Simulation summary

compound, functional, remark, formation energy relative to CH4(g) and H2(g) [eV]
adsorbed CH3CCHCCH2 on Al/Ni-terminated NiAl(110), r2SCAN+rVV10//rev-vdW-DF2, the same calculation in rev-vdW-DF2 missed its lab check, 5.79